r2SCAN ΔSCF on r2SCAN+rVV10 geometries gives a surface Ta atom (bonded to 10 Ta, and to Si of the adsorbate; level with the adsorbate-free surface's top heavy atom) beside reacted SiH3(NiPr2) (split into C6H14NSi (on Ta) and 3 × H (on Ta)) on bare Ta(110) (coverage 0.81 per nm²) (remark: its lab check passed, but had no case like this; other products may be lower) a binding energy of the Ta 4f7/2 photoemission line (zero at the Fermi level, calibrated using one measured line) of 21.68 eV, a tantalum 4f7/2 core-electron binding energy shift (ΔCEBE) from the same level in the substrate of 0.11 eV, an initial-state contribution to the Ta 4f7/2 core-level shift relative to the substrate peak of 0.14 eV and a final-state (screening) contribution to the Ta 4f7/2 binding energy shift from the substrate line of -0.03 eV.